DFT results

Calculations on the orthorhombic BaCl₂ (010) surface [Pnma] (film thickness 4.7 Å) with PBE0@PBE yield a calculated band gap of 7.9 eV.
With GGA-PBEsol, we obtain for BaCa₂As₂ [Cmc2₁] a calculated band gap of 0.6 eV.
With HSE06@PBE, we obtain for the zinc-blende SiGe (110) surface (H-capped slab of thickness 7.9 Å) a calculated band gap of 1.9 eV. In the lab, Si0.5Ge0.5 (alloy, amorphous) shows an optical gap of 1.43 eV (film, hydrogenated a-Si,Ge:H, about 50 at.% Ge, magnetron sputtered, Tauc plot).
With r²SCAN, we obtain for W₂Mo₂S₇Se [Pm] a calculated band gap of 0.9 eV.
With r²SCAN, we obtain for the RuGeO₄ (010) surface [Cmmm] (film thickness 9.5 Å) a calculated band gap of 0.0 eV.
With GGA-PBEsol, we obtain for ilmenite MgTiO₃ a calculated band gap of 3.6 eV. Measurements on it find a band gap of 3.7 eV (298 K).
Calculations on an atomically thin sheet of InGaSeTe [P3m1] (3 ML) with GLLB-SC yield a calculated band gap of 0.7 eV.
With HSE06@PBE, we obtain for an atomically thin sheet of Ga₂SeS [R3m] (2 ML) a calculated band gap of 2.5 eV.
With GGA-PBE, we obtain for the ScHgGaO₄ (112̄0) surface [R3m] (film thickness 8.3 Å) a calculated band gap of 1.6 eV.
Calculations on the (110) surface of SrCd [Pm-3m] (8.4 Å film) with GGA-PBEsol yield a calculated band gap of 0.0 eV.
Calculations on the CdZnTe₂ (112̄0) surface [R3m] (film thickness 6.8 Å) with PW91 yield a calculated band gap of 1.6 eV.
With LDA, we obtain for the InGa₄AlN₆ (010) surface [Cm] (film thickness 4.9 Å) a calculated band gap of 1.2 eV.
Calculations on the InAlPSb (112̄0) surface [R3m] (film thickness 6.5 Å) with GGA-PBE yield a calculated band gap of 0.4 eV.
With vdW-DF2, we obtain for the GaAl₄Sb₅ (100) surface [Imm2] (film thickness 6.5 Å) a calculated band gap of 0.3 eV. Experiment gives Al0.8Ga0.2Sb (alloy, F-43m) a band gap of 1.49 eV (300 K, cast ingot, p-type 8.6e17 to 2.8e18 cm-3, optical).
With r²SCAN, we obtain for the PbFCl-type ZrOS (100) surface (film thickness 3.6 Å) a calculated band gap of 2.4 eV.
With revPBE+D3(BJ), we obtain for Ga3PAs2 [Imm2] a calculated band gap of 1.1 eV.